Pt2SrZn3 (P6/mmm) / DFT (r2SCAN) / interband ε2 (0.5 eV): 108 / interband ε2 (0.75 eV): 36 / interband ε2 (1 eV): 25 / interband ε2 (1.25 eV): 24 / interband ε2 (1.5 eV): 16 / interband ε2 (2 eV): 9.1
MgSc2 (Cmcm) / DFT (r2SCAN) / interband ε2 (3 eV): 8.4 / interband ε2 (5 eV): 4.8
NiPd3 (I4/mmm) / DFT (r2SCAN) / interband ε2 (3 eV): 10 / interband ε2 (5 eV): 5.0
AlPd2V (P4/mmm) / DFT (r2SCAN) / interband ε2 (0.5 eV): 48 / interband ε2 (0.75 eV): 32 / interband ε2 (1 eV): 30 / interband ε2 (1.25 eV): 25 / interband ε2 (1.5 eV): 26 / interband ε2 (2 eV): 25
RuRhPd (P4/nmm) / DFT (r2SCAN) / interband ε2 (3 eV): 17 / interband ε2 (5 eV): 4.0
BaNiS3Zr (Cmcm) / DFT (r2SCAN) / interband ε2 (3 eV): 4.2 / interband ε2 (5 eV): 5.7
Hf4MgZn (P4/mmm) / DFT (r2SCAN) / interband ε2 (0.5 eV): 40 / interband ε2 (0.75 eV): 34 / interband ε2 (1 eV): 23 / interband ε2 (1.25 eV): 31 / interband ε2 (1.5 eV): 27 / interband ε2 (2 eV): 21
PdRh2Sc3Sn3 (P-62m) / DFT (r2SCAN) / interband ε2 (0.5 eV): 23 / interband ε2 (0.75 eV): 6.1 / interband ε2 (1 eV): 10 / interband ε2 (1.25 eV): 29 / interband ε2 (1.5 eV): 22 / interband ε2 (2 eV): 21